free-electron attachment to gas-phase Pb(OH) producing the atomic lead anion and neutral OH was studied in PBE0-D3(BJ)//ωB97X-D3(BJ) (remark: not checked against measurements), where its thermochemical threshold Eth(0 K) equals 2.22 eV.
Within B2GP-PLYP-D3(BJ)//ωB97X-D3(BJ), the gas-phase dissociative electron attachment e⁻ + SH(OMe) → S(OMe) + H⁻ (remark: not checked against measurements) is found to have a thermochemical threshold Eth(0 K) of 2.63 eV.
the gas-phase dissociative ionization e⁻ + InMe2(acac) → InMe(acac)⁺ + CH3 + 2 e⁻ (acac: acetylacetonato) was studied in PBE0-D3(BJ)//ωB97X-D3(BJ) (remark: not checked against measurements), where its thermochemical threshold Eth(0 K) equals 8.47 eV.
the gas-phase dissociative ionization e⁻ + RuMeCl2 → RuCl2 + CH3⁺ + 2 e⁻ was studied in r2SCAN-D4//ωB97X-D3(BJ) (remark: not checked against measurements), where its thermochemical threshold Eth(0 K) equals 12.11 eV.
the gas-phase electron–GeI4 collision process yielding the GeI3⁺ fragment ion, a neutral I atom and 2 free electrons was studied in PBE0-D3(BJ)//ωB97X-D3(BJ) (remark: not checked against measurements), where its thermochemical threshold Eth(0 K) equals 9.91 eV.
Within PBE0-D3(BJ)//ωB97X-D3(BJ), the gas-phase dissociative ionization e⁻ + SiH3(OPh) → SiH3⁺ + OPh + 2 e⁻ (remark: not checked against measurements) is found to have a thermochemical threshold Eth(0 K) of 11.93 eV.
Within PBE0-D3(BJ)//ωB97X-D3(BJ), electron-impact ion-pair formation from gas-phase Mo(CO) giving CO⁺ + Mo⁻ (remark: not checked against measurements) is found to have a thermochemical threshold Eth(0 K) of 14.20 eV.
the gas-phase dissociative electron attachment e⁻ + SbH2Ph → SbH2 + Ph⁻ was studied in PBE0-D3(BJ)//ωB97X-D3(BJ) (remark: not checked against measurements), where its thermochemical threshold Eth(0 K) equals 1.83 eV.
the gas-phase dissociative ionization e⁻ + Si(OMe)3(OPh) → Si(OMe)2(OPh) + OCH3⁺ (rearranged) + 2 e⁻ was studied in PBE0-D3(BJ)//ωB97X-D3(BJ) (remark: not checked against measurements), where its thermochemical threshold Eth(0 K) equals 12.39 eV.
electron-impact dissociative attachment of SiFClBr2 gas forming SiClBr2 and F⁻ was studied in PBE0-D3(BJ)//ωB97X-D3(BJ) (remark: not checked against measurements), where its thermochemical threshold Eth(0 K) equals 2.96 eV.
Within CCSD(T)//ωB97X-D3(BJ), the gas-phase dissociative ionization e⁻ + SiH3(iPr) → SiH2(iPr) + H⁺ + 2 e⁻ (remark: not checked against measurements) is found to have a thermochemical threshold Eth(0 K) of 17.53 eV.
the gas-phase dissociative electron attachment e⁻ + MeCH=NH → CH2CHNH + H⁻ (parent molecule: ethanimine) was studied in B2GP-PLYP-D3(BJ)//ωB97X-D3(BJ) (remark: not checked against measurements), where its thermochemical threshold Eth(0 K) equals 3.36 eV.